Calculated properties

1. β-Si₃N₄(101̄0) slab, initially unpassivated, carrying adsorbed chlorine at an areal density of 13.6 atoms/nm², A = 1.32 nm² per surface cell: r²SCAN+rVV10 (remark: a rebuilt layer, which a real surface needn't reach) mean Bader charge before the modification, lifted surface N bonded to 1 Cl of the added atoms -2.34 e, mean Bader charge after the modification, lifted surface N bonded to 1 Cl of the added atoms -1.63 e, average pre-modification N–Si bond distance over the unbroken backbonds of lifted surface N coordinated to 1 added Cl 1.625 Å, final mean length of the N–Si back bonds that survive modification, for surface N lifted and bonded to 1 added Cl 1.756 Å